Simulation summary

Crystal  Space group  Case  Method  D(E) averaged from about 0.4 eV below to about 0.4 eV above EF [states/eV per atom]
HgBa₂  #139  Au dopant on a Hg site, 1 in 9  DFT-LDA  0.977